First-principles data

Calculations on Zr6PtBi2 (space group P-62m) with r2SCAN yield a bulk resistivity at room temperature of 50 uOhm cm.

With r2SCAN, we obtain for KRh2B2 (space group I4/mmm) an E<sub>f</sub> of -0.3 eV/atom.

With rev-vdW-DF2, we obtain for OsO2 (space group P42/mnm) a mass density of 11.45 g/cc, an energy relative to the most stable decomposition products of -23 meV/atom and a Fermi-level density of states of 0.44 per eV per atom. As measured, it has a density of 11.4 g/cm³ (tetragonal, 298 K).

Calculations on TiSnO<sub>4</sub> (space group I-4m2) with r2SCAN yield an E<sub>f</sub> of -2.5 eV/atom.